We ran HSE06+D3 on BiBr3Cs4 [Imma] and found that its energy of formation is -1.62 eV/atom.
We ran r2SCAN+rVV10 on KRaCl3 [Cmcm] and found that its net moment is 0.00 μB/atom.
We ran r2SCAN+rVV10 on beta-BaP2Zn2 and found that its net moment is 0.00 μB/atom.
We ran r2SCAN+rVV10 on CaKOs4P4 [P4/mmm] and found that its energy of formation is -0.59 eV/atom.
We ran r2SCAN+rVV10 on Cl9Cs3Mo2 [P-3m1] and found that its density is 3.82 g/cm³ and its cohesive energy is 3.66 eV/atom.
We ran PET-MAD corrected by r2SCAN, by heating in classical dynamics on BaHfO5Si [C2/c] (temperature: 1200) and found that its temperature of its mean structure's first change of symmetry in dynamics under a potential corrected by DFT is 112 K.
We ran DFT (r2SCAN) on AsBeNi4 [P4/nmm] (remark: the magnetic order is undecided) and found that its largest atomic moment is 0.26 μB, its magnetisation is 0.00 T, its size of the spin polarisation at Fermi level is 0.0 % and its lead of parallel spins over the best other order is -1 meV per magnetic atom.
We ran DFT (r2SCAN) on Mn2TiGa [Fm-3m] and found that its largest atomic moment is 3.21 μB, its magnetisation is 0.98 T and its size of the spin polarisation at Fermi level is 26 %.